First-principles data

Calculations on a surface Rh atom (bonded to H and 9 Rh, and to B of the adsorbate; 0.1 Å above the adsorbate-free surface's top heavy atom; one of 3 alike) beside intact adsorbed BH3 on clean Rh(111) surface (surface concentration Γ = 1.01 nm⁻²) with r²SCAN+rVV10 yield an interatomic distance between bonded Rh and H atoms of 1.78 Å, a minimum Rh–Rh bond length of 2.65 Å, a longest Rh–Rh bond of 2.77 Å and a Rh–B bond length to the adsorbate of 2.09 Å.